compound & space group & theory & optical anisotropy Δn & RI & experimental value \\
\hline
Tl2Sn2Te3 & C2/m, #12 & r²SCAN, of the electrons alone, at long wavelengths & 0.974 & 4.690 & - \\
tetragonal bismuth oxide iodide & P4/nmm, #129 & r²SCAN, of the electrons alone & 0.444 & 2.644 & - \\
TlLu(SO4)2 & C2/m, #12 & r²SCAN, of the electrons alone, at long wavelengths & 0.033 & 1.643 & - \\
Hg(CN)2 & I-42d, #122 & r²SCAN, of the electrons alone, at long wavelengths & 0.171 & 1.644 & refractive index 1.645 (at 589 nm, 298 K) \\